Simulation summary

formula, system, theory, remark, result
Al(CH3)2ClF* + ZrF3* → Zr(CH3)F3* + Al(CH3)ClF* on the Al-terminated (110) surface of D0₂₃ ZrAl3, -, rev-vdW-DF2, "the saddle is only one stage's, and another may be higher; the barrier may be too low, as DFT didn't follow the whole path; DFT didn't follow the whole path", "Al–C distance in the transition state, breaking bond 2.68 angstrom; C-Zr separation at the saddle point for the nascent bond 2.28 angstrom; magnitude of the imaginary vibrational wavenumber at the saddle point, slab kept rigid 123 cm-1; Bader charge on the adsorbate in the transition state (net) -1.16 e; zero-point vibrational energy correction to the forward reaction barrier -0.02 eV"
hydroxylated (0001) slab of hexagonal La2O3 (OH coverage: 10.0 nm⁻²), "Cl atom (in Cl5Si2; bonded to Si; accepting an H bond from O; one of 4 alike) of the adsorbed product of the step O-H* + Si2Cl6 → O-Si(SiCl3)Cl2* + HCl (SiCl3 = trichlorosilyl), θ = 0.83 nm⁻²", r2SCAN ΔSCF on r2SCAN+rVV10 geometries, "not checked against measurements; one of several forms of this termination; the surface is metastable, as it has a lower form; the product may have lower forms", ΔBE_initial(Cl 2p3/2) vs. Cl bonded to Si in Si2Cl6(g) -2.30 eV